| crystal | system | theory | remark | result |
|---|---|---|---|---|
| OsO4 on the (101) face of low-cristobalite SiO2 bearing 4.9 single silanol groups per nm² | molecular adsorption, coverage 0.61 nm⁻² | r2SCAN+rVV10 | - | surface deformation energy 0.08 eV; adsorbate deformation energy 0.07 eV; adsorbate-surface interaction energy E_int at the adsorbed geometry -0.62 eV; adsorption energy contribution from nonlocal vdW correlation -0.18 eV; change in zero-point vibrational energy on adsorption 0.02 eV; ω_max of the adsorbate (harmonic) 1022 1/cm |
| Ti(OMe)4 adsorbed on bare TiN(100) | molecular adsorption, coverage 0.86 nm⁻² | r2SCAN+rVV10 | - | surface deformation energy 0.76 eV; adsorbate deformation energy 2.94 eV; adsorbate-surface interaction energy E_int at the adsorbed geometry -8.02 eV; adsorption energy contribution from nonlocal vdW correlation -0.92 eV |
| PhSH adsorbed on bare RuO2(110) | molecular adsorption, coverage 0.85 nm⁻² | r2SCAN+rVV10 | the slab's magnetism is unchecked; the slab's magnetism is probably much exaggerated; at best metastable, as a reacted form is lower in r2SCAN+rVV10 | surface deformation energy 0.15 eV; adsorbate deformation energy 0.07 eV; adsorbate-surface interaction energy E_int at the adsorbed geometry -2.50 eV; adsorption energy contribution from nonlocal vdW correlation -0.66 eV |
| TiF4 adsorbed on hydroxylated anatase TiO2(001), with 4.7 terminal OH per nm² | coverage 0.78 per nm², intact | r2SCAN+rVV10 | partly dissociated, with a bond stretched by over 18%; the real surface's reconstruction is left out | surface deformation energy 2.98 eV; adsorbate deformation energy 3.54 eV; adsorbate-surface interaction energy E_int at the adsorbed geometry -8.12 eV; adsorption energy contribution from nonlocal vdW correlation -0.38 eV; change in zero-point vibrational energy on adsorption 0.04 eV; ω_max of the adsorbate (harmonic) 755 1/cm |
| BuPO3H2 adsorbed on 4H-SiC(0001), with one OH on each top Si atom | molecular adsorption, coverage 0.56 nm⁻² | r2SCAN+rVV10 | an idealized termination | surface deformation energy 0.54 eV; adsorbate deformation energy 0.16 eV; adsorbate-surface interaction energy E_int at the adsorbed geometry -1.78 eV; adsorption energy contribution from nonlocal vdW correlation -0.44 eV |
| TaCl5 on the Si(100)-(2×1):Cl surface, one Cl on every dimer atom | molecular adsorption, coverage 0.85 nm⁻² | r2SCAN+rVV10 | - | surface deformation energy 0.03 eV; adsorbate deformation energy 0.12 eV; adsorbate-surface interaction energy E_int at the adsorbed geometry -0.54 eV; adsorption energy contribution from nonlocal vdW correlation -0.36 eV; change in zero-point vibrational energy on adsorption 0.01 eV; ω_max of the adsorbate (harmonic) 426 1/cm |
| dicobalt hexacarbonyl tert-butylacetylene adsorbed on bare α-Al2O3(0001) | molecular adsorption, coverage 0.73 nm⁻² | r2SCAN+rVV10 | a bond of the surface opens | surface deformation energy 2.88 eV; adsorbate deformation energy 1.85 eV; adsorbate-surface interaction energy E_int at the adsorbed geometry -6.91 eV; adsorption energy contribution from nonlocal vdW correlation -0.84 eV |
| MoF6(ads) on clean Ru(0001) | molecular adsorption, coverage 0.99 nm⁻² | r2SCAN+rVV10 | at best metastable, as a reacted form is lower in r2SCAN+rVV10 | surface deformation energy 0.32 eV; adsorbate deformation energy 4.81 eV; adsorbate-surface interaction energy E_int at the adsorbed geometry -7.46 eV; adsorption energy contribution from nonlocal vdW correlation -0.64 eV |
| 1,3-dimethylimidazol-2-ylidene adsorbed on Mo(110), with half a layer of O in threefold hollows (2×1) | molecular adsorption, coverage 0.89 nm⁻² | r2SCAN+rVV10 | - | surface deformation energy 0.51 eV; adsorbate deformation energy 0.23 eV; adsorbate-surface interaction energy E_int at the adsorbed geometry -2.69 eV; adsorption energy contribution from nonlocal vdW correlation -0.59 eV |
| OH adsorbed on amorphous HfO2 with 6.7 OH per nm² | molecular adsorption, coverage 0.84 nm⁻² | r2SCAN+rVV10 | one small patch, and a learned potential made the glass | surface deformation energy 2.71 eV; adsorbate deformation energy 0.01 eV; adsorbate-surface interaction energy E_int at the adsorbed geometry -4.37 eV; adsorption energy contribution from nonlocal vdW correlation -0.14 eV; change in zero-point vibrational energy on adsorption 0.15 eV; ω_max of the adsorbate (harmonic) 3808 1/cm |
| CO/cubic TaN(100) adsorption system (bare surface, distorted) | molecular adsorption, coverage 0.65 nm⁻² | r2SCAN+rVV10 | the thin slab distorts; the surface is metastable, as it has a lower form; at best metastable, as a reacted form is lower in r2SCAN+rVV10; a bond of the surface opens | surface deformation energy 3.97 eV; adsorbate deformation energy 0.42 eV; adsorbate-surface interaction energy E_int at the adsorbed geometry -7.01 eV; adsorption energy contribution from nonlocal vdW correlation -0.26 eV; change in zero-point vibrational energy on adsorption 0.13 eV; ω_max of the adsorbate (harmonic) 2200 1/cm |
| hexafluorobutadiene adsorbed on hydroxylated wurtzite ZnO(10-10), with 3.0 terminal OH, 3.0 bridging OH and 3.0 H2O per nm² | molecular adsorption, coverage 0.75 nm⁻² | r2SCAN+rVV10 | at best metastable, as a reacted form is lower in r2SCAN+rVV10 | surface deformation energy 0.02 eV; adsorbate deformation energy 0.01 eV; adsorbate-surface interaction energy E_int at the adsorbed geometry -0.58 eV; adsorption energy contribution from nonlocal vdW correlation -0.33 eV |